Crystal & System & Theory & Remark & Result \\
\hline
bimolecular gas-phase exchange RuF₅ + SiCl₄ → RuClF₄ + SiCl₃F & - & r2SCAN-D4//ωB97X-D3(BJ) & not checked against measurements & reaction enthalpy at 298 K -111.2 kJ/mol \\
gas-phase protolysis Rh(Me-amd)(CO)$_{2}$ + HBr → RhBr(CO)$_{2}$ + HMe-amd & HMe-amd: N,N'-dimethylacetamidine, Me-amd: N,N'-dimethylacetamidinate & PBE0-D3(BJ)//ωB97X-D3(BJ) & the same calculation in ωB97M-V missed its lab check on transition metals' reaction enthalpies & reaction enthalpy at 298 K 25.1 kJ/mol \\
gas-phase reaction PtO2 → PtO + O & - & CCSD(T)//PBE0-D3(BJ) & not checked against measurements; a large T1 diagnostic; the program warned about an electronic state & reaction enthalpy at 298 K 487.6 kJ/mol \\
the gas-phase protolysis SiH(CH3)3 + CH3CH2OH → SiH(CH3)2(OCH2CH3) + CH4 & - & r2SCAN-D4//ωB97X-D3(BJ) & - & reaction enthalpy at 298 K -109.0 kJ/mol \\
bimolecular gas-phase exchange Ti(C$_{2}$H$_{5}$)F$_{3}$ + Zn(C$_{2}$H$_{5}$)$_{2}$ → Ti(C$_{2}$H$_{5}$)$_{2}$F$_{2}$ + Zn(C$_{2}$H$_{5}$)F & - & PBE0-D3(BJ)//ωB97X-D3(BJ) & not checked against measurements & reaction enthalpy at 298 K 90.2 kJ/mol \\
gas-phase abstraction Ni(EtCp)2 + OH → Ni(cyclo[C(CH2CH2)CHCHCHCH])(EtCp) + H2O & - & r2SCAN-D4//ωB97X-D3(BJ) & the same calculation in ωB97M-V missed its lab check on transition metals' reaction enthalpies & reaction enthalpy at 298 K -109.1 kJ/mol \\
the gas-phase oxygen transfer MoBr4 + N2O → MoOBr4 + N2 & - & PBE0-D3(BJ)//ωB97X-D3(BJ) & the same calculation in ωB97M-V missed its lab check on transition metals' reaction enthalpies & reaction enthalpy at 298 K -220.9 kJ/mol \\
the gas-phase abstraction W(CH3)6 + NH2 → W(CH2)(CH3)5 + NH3 & - & PW6B95-D3(BJ)//ωB97X-D3(BJ) & the same calculation in ωB97M-V missed its lab check on transition metals' reaction enthalpies; a species has a lower, rearranged form & reaction enthalpy at 298 K -43.8 kJ/mol \\
gas-phase reaction W(CH$_{3}$O)Cl$_{5}$ + CH$_{3}$OH → W(CH$_{3}$O)$_{2}$Cl$_{4}$ + HCl & - & PW6B95-D3(BJ)//ωB97X-D3(BJ) & the same calculation in ωB97M-V missed its lab check on transition metals' reaction enthalpies & reaction enthalpy at 298 K -55.8 kJ/mol \\
gas-phase reaction SiF$_{4}$ + (CH$_{3}$)$_{3}$CNH$_{2}$ → SiF$_{3}$NHC(CH$_{3}$)$_{3}$ + HF & - & PW6B95-D3(BJ)//ωB97X-D3(BJ) & - & reaction enthalpy at 298 K 59.6 kJ/mol \\
the gas-phase ligand exchange Mo(CH3)2Cl2 + Al(CH3)3 → Mo(CH3)3Cl + Al(CH3)2Cl & - & PBE0-D3(BJ)//ωB97X-D3(BJ) & not checked against measurements & reaction enthalpy at 298 K -27.1 kJ/mol \\
gas-phase reaction SiBr$_{4}$ + CH$_{3}$SH → SiBr$_{3}$SCH$_{3}$ + HBr & - & r2SCAN-D4//ωB97X-D3(BJ) & - & reaction enthalpy at 298 K 12.7 kJ/mol \\
bimolecular gas-phase exchange TaHBr$_{4}$ + SiH$_{4}$ → TaH$_{2}$Br$_{3}$ + SiH$_{3}$Br & - & ωB97M-V//ωB97X-D3(BJ) & not checked against measurements & reaction enthalpy at 298 K 53.8 kJ/mol; Gibbs energy of reaction at 100 °C and 1 bar 45.8 kJ/mol; Gibbs energy of reaction at 200 °C and 1 bar 43.3 kJ/mol; Gibbs energy of reaction at 300 °C and 1 bar 40.7 kJ/mol; Gibbs energy of reaction at 400 °C and 1 bar 38.0 kJ/mol \\
protonolysis channel of the gas-phase TaBr₅ + (CH₃)₂NNH₂ reaction leading to Ta(CH₃N(CH₃)NH)Br₄ + HBr & - & r2SCAN-D4//ωB97X-D3(BJ) & the same calculation in ωB97M-V missed its lab check on transition metals' reaction enthalpies & reaction enthalpy at 298 K -23.6 kJ/mol \\
gas-phase formation of Zr(SiCl$_{3}$)Cl$_{3}$ and SiCl$_{4}$ from ZrCl$_{4}$ and Si$_{2}$Cl$_{6}$ by silylation & - & PW6B95-D3(BJ)//ωB97X-D3(BJ) & not checked against measurements; an atom bridges the metal and another atom in the product & reaction enthalpy at 298 K 93.5 kJ/mol \\
gas-phase protolysis NiCp2 + CH3SH → Ni(CH3S)Cp + CpH & - & PW6B95-D3(BJ)//ωB97X-D3(BJ) & the same calculation in ωB97M-V missed its lab check on transition metals' reaction enthalpies & reaction enthalpy at 298 K 69.8 kJ/mol \\
gas-phase reaction SiCl(CH$_{3}$)(NH$_{2}$)$_{2}$ + NH$_{3}$ → SiCl(NH$_{2}$)$_{3}$ + CH$_{4}$ & - & r2SCAN-D4//ωB97X-D3(BJ) & - & reaction enthalpy at 298 K -66.6 kJ/mol \\
gas-phase ligand exchange MoCp2Cl2 + Al(CH3)3 → Mo(CH3)Cp2Cl + Al(CH3)2Cl & - & PW6B95-D3(BJ)//ωB97X-D3(BJ) & not checked against measurements & reaction enthalpy at 298 K -48.6 kJ/mol \\
bimolecular gas-phase exchange SiHCl(CH$_{3}$)$_{2}$ + Al(CH$_{3}$)$_{3}$ → SiH(CH$_{3}$)$_{3}$ + Al(CH$_{3}$)$_{2}$Cl & - & CCSD(T)//ωB97X-D3(BJ) & not checked against measurements & reaction enthalpy at 298 K -68.4 kJ/mol \\
gas-phase reaction between Nb(CH$_{3}$)$_{3}$Cl$_{2}$ and CH$_{3}$ yielding Nb(CH$_{3}$)$_{3}$Cl and CH$_{3}$Cl by abstraction & - & PBE0-D3(BJ)//ωB97X-D3(BJ) & the same calculation in ωB97M-V missed its lab check on transition metals' reaction enthalpies & reaction enthalpy at 298 K 21.1 kJ/mol \\
gas-phase protolysis Ni(CH2CHCH2)Cp + (CH3)2NNH2 → Ni(CH3N(CH3)NH)Cp + CH3CHCH2 & - & r2SCAN-D4//ωB97X-D3(BJ) & the same calculation in ωB97M-V missed its lab check on transition metals' reaction enthalpies & reaction enthalpy at 298 K 24.7 kJ/mol \\
gas-phase formation of VO(SiCl$_{3}$)Cl$_{2}$ and SiCl$_{4}$ from VOCl$_{3}$ and Si$_{2}$Cl$_{6}$ by silylation & - & PW6B95-D3(BJ)//ωB97X-D3(BJ) & not checked against measurements; a species has a lower, rearranged form & reaction enthalpy at 298 K 14.5 kJ/mol \\
gas-phase ligand exchange Hf(N(CH3)2)4 + AlI3 → Hf(N(CH3)2)3I + Al(N(CH3)2)I2 & - & ωB97M-V//ωB97X-D3(BJ) & not checked against measurements & reaction enthalpy at 298 K -70.8 kJ/mol; Gibbs energy of reaction at 100 °C and 1 bar -68.1 kJ/mol; Gibbs energy of reaction at 200 °C and 1 bar -68.0 kJ/mol; Gibbs energy of reaction at 300 °C and 1 bar -68.0 kJ/mol; Gibbs energy of reaction at 400 °C and 1 bar -68.1 kJ/mol \\